First-principles data

- m-hafnia, N_O-Ti_Hf complex, charge +3, on the O site with 3 Hf at 2.04 to 2.14 Å, atom: Ti with 6 O at 1.91 to 2.51 Å and 1 N at 1.99 Å, part of the defect: r²SCAN Bader charge of Ti (ground state) 2.22 e
- OH-terminated amorphous Ta2O5 (4.7 OH nm⁻²), Ti atom (in C4H13N2OTi; bonded to O and 2 N, and to 2 O of the surface) of the adsorbed product of the step O-Ti(NMe2)3* + H2O → O-Ti(NMe2)2(OH)* + HNMe2 (earlier: Ti(NMe2)4 binds at O-H and loses NMe2 as HNMe2), coverage 0.79 per nm²: r²SCAN on r²SCAN+rVV10 geometries (remark: one small patch, and a learned potential made the glass; the surface is metastable, as it has a lower form; the product may have lower forms) Bader charge of Ti (ground state) 2.15 e, Bader charge of Ti (with the core hole, counting its charge) 1.92 e, adsorbate's gain of Bader electrons with the core hole (which overstates the charge transfer) 0.40
- clean TiN(100), surface Ti atom (bonded to 5 N, and to Cl of the adsorbate; level with the adsorbate-free surface's top heavy atom; one of 3 alike) beside intact adsorbed GaCl3, coverage 0.86 per nm²: r²SCAN on r²SCAN+rVV10 geometries (remark: partly dissociated, with a bond stretched by over 18%; at best metastable, as a reacted form is lower) Bader charge of Ti (ground state) 1.89 e, Bader charge of Ti (with the core hole, counting its charge) 1.51 e, range of the initial-state Ti 2p3/2 shifts over the like atoms (highest less lowest) 0.11 eV
- pristine (0001) facet of α-phase Al2O3, Ti atom (bonded to 4 Br, and to 3 O of the surface) of intact adsorbed TiBr4, coverage 0.73 per nm²: r²SCAN on r²SCAN+rVV10 geometries (remark: partly dissociated, with a bond stretched by over 18%) Bader charge of Ti (ground state) 2.06 e
- bare rutile TiO2(110), surface Ti atom (bonded to 5 O, and to Cl of the adsorbate; 1.3 Å below the adsorbate-free surface's top heavy atom; one of 3 alike) beside the adsorbed product of the step TiCl4 → TiCl3* + Cl*, coverage 0.87 per nm²: r²SCAN on r²SCAN+rVV10 geometries (remark: the product may have lower forms) Bader charge of Ti (ground state) 2.30 e, range of the initial-state Ti 2p3/2 shifts over the like atoms (highest less lowest) 0.11 eV
- extra Ti atom in OSG (SiCOH) with a methyl group on every Si, charge +2, mean over cells' lowest sites: r²SCAN (remark: the glass is a bond-switching model) Bader charge of Ti 1.61 e, net spin moment 2 μB
- hexagonal osmium (Os) [No. 194], Ti_Os: r²SCAN Bader charge of Ti 1.52 e, magnetic moment of Ti 0 μB, relaxation volume 1.2 Å³, shortest Ti-Os distance 2.69 Å
- cubic ScAl intermetallic [No. 221], vacancy-mediated migration of titanium, on Sc's site, paired with a vacancy of Sc: r²SCAN Bader charge of Ti (at the transition state) 0.70 e, magnetic moment of Ti (at the transition state) 0.92 μB, relaxation volume (at the transition state) -7.2 Å³, shortest Ti-Al distance (at the transition state) 2.61 Å
- 4H-silicon carbide, Ti_Si-H_i complex, 4H polytype, charge -1, on the Si site with 4 C at 1.88 to 1.89 Å, atom: Ti with 1 H at 1.74 Å and 4 C at 2.02 to 2.09 Å, part of the defect: r²SCAN Bader charge of Ti (ground state) 1.78 e
- AlN(0001) with a 3:4 ratio of adsorbed F to top-layer Al, Ti atom (bonded to 4 Cl, and to 2 F of the surface) of intact adsorbed TiCl4, coverage 1.00 per nm²: r²SCAN on r²SCAN+rVV10 geometries (remark: the slab has an unscreened polarization field; a bond of the surface opens) Bader charge of Ti (ground state) 2.13 e
- bare Pd(111), Ti atom (in Cl3Ti; bonded to 3 Cl, and to 3 Pd of the surface) of the adsorbed product of the step TiCl4 → TiCl3* + Cl*, coverage 0.95 per nm²: r²SCAN on r²SCAN+rVV10 geometries (remark: the product may have lower forms) Bader charge of Ti (ground state) 1.76 e, Bader charge of Ti (with the core hole, counting its charge) 1.41 e, adsorbate's gain of Bader electrons with the core hole (which overstates the charge transfer) 1.18
- cubic OsAl intermetallic [No. 221], vacancy-mediated migration of titanium, starting from Ti on Os's site and a vacancy of Os, whose lowest pair has Ti moved to Al's site: r²SCAN Bader charge of Ti (at the transition state) 1.40 e, magnetic moment of Ti (at the transition state) 0 μB, relaxation volume (at the transition state) 7.9 Å³, shortest Ti-Os distance (at the transition state) 2.42 Å, shortest Ti-Al distance (at the transition state) 2.77 Å
- RhSi [Pnma], Ti on Rh's site: r²SCAN Bader charge of Ti 1.41 e, magnetic moment of Ti 0 μB, relaxation volume 4.3 Å³, shortest Ti-Si distance 2.52 Å, shortest Ti-Rh distance 2.72 Å
- TiN(111)/orthorhombic Hf0.5Zr0.5O2/TiN(111) stack with 5.6 additional O atoms per nm², Ti atom (bonded to 3 N at 1.98 to 2.11 Å, 2 O at 2.15 to 2.17 Å and 1 Cl at 2.35 Å; bonded to the added Cl; in the electrode's outer plane that the polarization points towards) at Cl on O's site (1.5 Å into the orthorhombic Hf0.5Zr0.5O2 from the electrode's outer plane that the polarization points towards) in a stack: r²SCAN (remark: one small model of the interface; the oxide has a head-to-head domain wall) Bader charge of Ti (ground state) 1.65 e
- added Ti atom in a-Ru46W28N26, relaxed from the largest voids, mean over sites: r²SCAN (remark: a learned potential made the glass) Bader charge of Ti (at the easiest hop's saddle) 1.60 e, Bader volume of Ti (at the easiest hop's saddle) 8.8 Å³, magnetic moment of Ti (at the easiest hop's saddle) 0 μB, distance from Ti to its nearest atom (at the easiest hop's saddle) 1.98 Å
- cubic zirconium monocarbide (ZrC) [No. 225], titanium interstitial migration: r²SCAN Bader charge of Ti (in the lowest state) 1.27 e, magnetic moment of Ti (in the lowest state) 0 μB, relaxation volume (in the lowest state) 21.1 Å³, shortest Ti-C distance (in the lowest state) 2.01 Å, shortest Ti-Zr distance (in the lowest state) 2.43 Å
- clean C54 TiSi2(001) surface, surface Ti atom (bonded to 8 Si, and to C of the adsorbate; level with the adsorbate-free surface's top heavy atom) beside reacted SiMe3F (split into C3H9Si (on Si and Ti) and F (on Ti)), coverage 0.64 per nm²: r²SCAN on r²SCAN+rVV10 geometries (remark: the thin slab distorts; the surface is metastable, as it has a lower form; other products may be lower) Bader charge of Ti (ground state) 1.26 e, Bader charge of Ti (with the core hole, counting its charge) 0.86 e